DFT results

When CdSbAs (space group P3m1) is calculated with r2SCAN meta-GGA, the DOS near EF (about ±0.2 eV) is 0.366 states/eV per atom and the Fermi velocity averaged over the Fermi surface is 8.201 10⁵ m/s.
When Cr2Ni (space group Fd-3m) (on the lattice of Cr2Ir) is calculated with DFT (PBEsol), the DOS near EF (about ±0.2 eV) is 1.073 states/eV per atom and the highest spin magnetic moment among all atomic sites is 0.000 Bohr magnetons.